Calculated properties

K2TaBiO6 (P4/mmm) was studied in DFT (PBEsol), where its mean density of states in a window of roughly ±0.2 eV centred on E_F equals 0.257 states/eV per atom.
Nb2VRu3Si3 (Amm2) was studied in SCAN, where its mean density of states in a window of roughly ±0.2 eV centred on E_F equals 0.773 states/eV per atom.
rhombohedral MnCoS₂ (R3̄m, #166) was studied in DFT (PBEsol), where its mean density of states in a window of roughly ±0.2 eV centred on E_F equals 0.720 states/eV per atom, its mean carrier speed at the Fermi energy equals 3.161 10⁵ m/s, its spin polarisation of the electronic states near the Fermi level equals -46.01 % and its largest atomic spin magnetic moment equals 3.759 Bohr magnetons.
CsCl-type AlRu was studied in revPBE, where its mean density of states in a window of roughly ±0.2 eV centred on E_F equals 0.823 states/eV per atom and its mean carrier speed at the Fermi energy equals 5.382 10⁵ m/s.
orthorhombic Fe₂CoPt (Immm, #71) was studied in DFT-LDA, where its mean density of states in a window of roughly ±0.2 eV centred on E_F equals 1.098 states/eV per atom, its mean carrier speed at the Fermi energy equals 2.667 10⁵ m/s, its spin polarisation of the electronic states near the Fermi level equals -66.98 % and its largest atomic spin magnetic moment equals 2.712 Bohr magnetons.
Within AM05, Ni3Sn4 (C2/m) (-0.8% biaxial strain in the (010) plane) is found to have a mean density of states in a window of roughly ±0.2 eV centred on E_F of 0.403 states/eV per atom.
Ta2TiCN2 (Pm) was studied in WC, where its mean density of states in a window of roughly ±0.2 eV centred on E_F equals 0.396 states/eV per atom.
monoclinic Ag₂CuSn (C2/m, #12) (0.5 GPa) was studied in DFT (PBEsol), where its mean density of states in a window of roughly ±0.2 eV centred on E_F equals 0.265 states/eV per atom and its mean carrier speed at the Fermi energy equals 9.753 10⁵ m/s.
Within DFT (PBE), tetragonal PdNiIn (P4/nmm, #129) is found to have a mean density of states in a window of roughly ±0.2 eV centred on E_F of 0.564 states/eV per atom.
Within DFT (PBEsol), hcp elemental potassium is found to have a mean density of states in a window of roughly ±0.2 eV centred on E_F of 0.735 states/eV per atom, a mean carrier speed at the Fermi energy of 7.929 10⁵ m/s, a G_VRH of 1.34 GPa, a Hill-averaged Young's modulus of 3.58 GPa, an energy relative to bcc of 2.11 meV per atom and a ν_VRH of 0.339. Measurements on K (bcc, Im-3m) find a Young's modulus of 3.6 GPa and a Poisson's ratio of 0.35 (polycrystal, derived from measured elastic moduli). Measurements on K (phase not stated) find a shear modulus of 1.3 GPa (90 K, low reliability).
Within optB88-vdW, cubic BaLaFe₂O₆ (Fm3̄m, #225) (FM) is found to have a mean density of states in a window of roughly ±0.2 eV centred on E_F of 0.339 states/eV per atom, a spin polarisation of the electronic states near the Fermi level of -46.32 % and a largest atomic spin magnetic moment of 2.747 Bohr magnetons.
A free-standing 2D crystal of ordered Zr₀.₅Ti₀.₅PCl (strained +0.5% along both in-plane axes) was studied in DFT (PBEsol) (remark: doubtful), where its mean density of states in a window of roughly ±0.2 eV centred on E_F equals 0.143 states/eV per atom.
Within r2SCAN meta-GGA, WSe3 (Cmcm) is found to have a mean density of states in a window of roughly ±0.2 eV centred on E_F of 0.408 states/eV per atom.
hexagonal Hf₂P (P6̄2m, #189) (biaxial ε_∥ = -3%, (0001) plane) was studied in DFT-LDA (remark: doubtful), where its mean density of states in a window of roughly ±0.2 eV centred on E_F equals 0.477 states/eV per atom.
hexagonal MgSc₇ (P6̄m2, #187) (biaxial ε_∥ = -2.4%, (0001) plane) was studied in DFT (PBE), where its mean density of states in a window of roughly ±0.2 eV centred on E_F equals 1.871 states/eV per atom.
hexagonal caesium copper trichloride (CsCuCl₃) (P6₃/mmc, #194) (1 GPa) was studied in DFT (PBEsol), where its mean density of states in a window of roughly ±0.2 eV centred on E_F equals 1.022 states/eV per atom and its largest atomic spin magnetic moment equals 0.001 Bohr magnetons. Experimentally, CsCuCl3 (hexagonal, P6122) at ambient pressure has an ordered moment of 0.58 μB (for Cu, 4.2 K).
orthorhombic TiW₂TaSi₄ (Pmm2, #25) was studied in r2SCAN meta-GGA, where its mean density of states in a window of roughly ±0.2 eV centred on E_F equals 0.403 states/eV per atom.
rhombohedral Hf₂Zr₂CN₂ (R3m, #160) (biaxial ε_∥ = +0.75%, (0001) plane) was studied in DFT (PBEsol), where its mean density of states in a window of roughly ±0.2 eV centred on E_F equals 0.428 states/eV per atom, its strain-induced change in total energy equals 1.900 meV per atom and its half-trace of the in-plane stress tensor (compression negative) equals 2.996 GPa.
Within SCAN, PtNiGe2 (P21/m) (-1% biaxial strain in the (001) plane) is found to have a mean density of states in a window of roughly ±0.2 eV centred on E_F of 0.355 states/eV per atom.
Within rev-vdW-DF2, monoclinic SiPSe₃ (C2/m, #12) (remark: doubtful) is found to have a mean density of states in a window of roughly ±0.2 eV centred on E_F of 0.188 states/eV per atom.
Within DFT (PBE), cubic MnPtAgSn (F4̄3m, #216) (keeping the MnPtAgGe lattice) is found to have a mean density of states in a window of roughly ±0.2 eV centred on E_F of 0.313 states/eV per atom, a mean carrier speed at the Fermi energy of 6.821 10⁵ m/s, a spin polarisation of the electronic states near the Fermi level of -0.35 % and a largest atomic spin magnetic moment of 3.997 Bohr magnetons.
MnFeNi6 (P4/mmm) was studied in DFT-LDA, where its mean density of states in a window of roughly ±0.2 eV centred on E_F equals 0.834 states/eV per atom, its spin polarisation of the electronic states near the Fermi level equals -23.35 % and its largest atomic spin magnetic moment equals 3.117 Bohr magnetons.
Within WC, rhombohedral diiron trisulfide (Fe₂S₃) (R3̄c, #167) ([0001] axis strained uniaxially by +3%) (remark: doubtful) is found to have a mean density of states in a window of roughly ±0.2 eV centred on E_F of 0.483 states/eV per atom.
Within r2SCAN meta-GGA, monoclinic TaSi₃C₂Ge₂ (Pm, #6) is found to have a mean density of states in a window of roughly ±0.2 eV centred on E_F of 0.289 states/eV per atom.